Compound  Space group  System  Theory  Substitutional energy [eV]
Ca2Zn3Ga4Si  C222  Li(Ga) (site 2 of 3), 1 in 12  PET-MAD-S 1.6 (machine-learned potential)  0.1